DFT results

With ωB97X-D3(BJ), we obtain for the gas-phase protolysis MoClF3 + HF → MoF4 + HCl a Mo-F distance (new bond in the first product) of 1.85 Å, a Mo-F Mayer bond order (new bond in the first product) of 0.87, a Hirshfeld charge on the Mo in the first product of 1.01 e, a H-Cl distance (new bond in the second product) of 1.28 Å and a H-Cl Mayer bond order (new bond in the second product) of 0.99.